Simulation summary

| compound | symmetry | functional | result |
|---|---|---|---|
| FeRh4Zn2In | P4/mmm | DFT-r2SCAN | interband ε2 (0.5 eV) 29; interband ε2 (0.75 eV) 24; interband ε2 (1 eV) 25; interband ε2 (1.25 eV) 27; interband ε2 (1.5 eV) 25; interband ε2 (2 eV) 24 |
| CaMg2PtAl3Ge2 | Amm2 | DFT-r2SCAN | interband ε2 (0.5 eV) 15; interband ε2 (0.75 eV) 15; interband ε2 (1 eV) 12; interband ε2 (1.25 eV) 15; interband ε2 (1.5 eV) 19; interband ε2 (2 eV) 26 |
| LaNiIrSn2 | P4/nmm | DFT-r2SCAN | interband ε2 (3 eV) 11; interband ε2 (5 eV) 9.3 |
| orthorhombic AgIn8Ga2 | Immm, no. 71 | DFT-r2SCAN | interband ε2 (3 eV) 5.0; interband ε2 (5 eV) 1.3 |
| monoclinic CoPtS4 | P2/m, no. 10 | r²SCAN+rVV10 | interband ε2 (0.5 eV) 13; interband ε2 (0.75 eV) 15; interband ε2 (1 eV) 24; interband ε2 (1.25 eV) 18; interband ε2 (1.5 eV) 15; interband ε2 (2 eV) 14 |
| monoclinic Ca2Y3Te6 | C2/m, no. 12 | r²SCAN+rVV10 | interband ε2 (0.5 eV) 0.07; interband ε2 (0.75 eV) 0.02; interband ε2 (1 eV) 0.01; interband ε2 (1.25 eV) 0.04; interband ε2 (1.5 eV) 0.07; interband ε2 (2 eV) 0.27 |
| monoclinic Zr6Ni2N | C2/m, no. 12 | DFT-r2SCAN | interband ε2 (0.5 eV) 67; interband ε2 (0.75 eV) 51; interband ε2 (1 eV) 41; interband ε2 (1.25 eV) 37; interband ε2 (1.5 eV) 29; interband ε2 (2 eV) 21 |
| monoclinic La2AlGe2 | C2/m, no. 12 | DFT-r2SCAN | interband ε2 (3 eV) 15; interband ε2 (5 eV) 9.1 |